{"compound": "hexagonal Ba₂Al(101̄0) surface", "space_group": "P6̄2m", "system": "22.7 Å thick", "method": "HSE", "calculated band gap [eV]": 0.00}
{"compound": "IrSF", "space_group": "P3m1", "system": "sheet, 1 layer", "method": "HSE06+D3(BJ)", "calculated band gap [eV]": 3.10}
{"compound": "AuBi", "system": "(101̄0)-oriented slab, around 12 angstroms thick, outermost bismuth swapped out for lead", "method": "HISS", "calculated band gap [eV]": 0.00}
{"compound": "hcp Ag", "method": "HSE", "calculated band gap [eV]": 0.00, "measured": "Ag (Fm-3m): band gap = 0 eV (a metal, no gap)"}
{"compound": "rhombohedral TiMo₄(0001) surface", "space_group": "R3̄m", "system": "9.1 Å thick", "method": "LDA", "calculated band gap [eV]": 0.00}
{"compound": "In2GaAlAs4", "space_group": "Amm2", "method": "HSE", "calculated band gap [eV]": 0.97}
{"compound": "monoclinic Co₃AlSi₅", "space_group": "C2/c", "method": "HSE", "calculated band gap [eV]": 0.00}
{"compound": "Cu2O3", "space_group": "Fdd2", "system": "(010) surface, 14.9 Å film", "method": "HISS", "calculated band gap [eV]": 1.98}
{"compound": "rhombohedral Ba₄SSe₃(112̄0) surface", "space_group": "R3̄m", "system": "6.9 Å thick", "method": "HISS", "calculated band gap [eV]": 2.19}
{"compound": "monoclinic BAl₄PSb₄", "space_group": "Cm", "method": "GGA-PBEsol", "calculated band gap [eV]": 0.00}
{"compound": "rhombohedral RbScS₂", "space_group": "R3m", "method": "r2SCAN+rVV10", "calculated band gap [eV]": 2.19}
{"compound": "Li2NbO3", "space_group": "C2/m", "system": "(010) surface, 4.4 Å film", "method": "HSE12+SOC", "calculated band gap [eV]": 3.97}